Computed values

* hydrogen transfer from adsorbed Ta(CH$_{3}$O)$_{3}$(NH$_{2}$) to the N-terminated ε-TaN(10-11) surface to form adsorbed Ta(CH$_{3}$O)$_{3}$(NH): RPBE//rev-vdW-DF2 (remark: a stray imaginary mode, so a lower structure may lie near) barrier height from the adsorbed reactant to the transition state 1.02 eV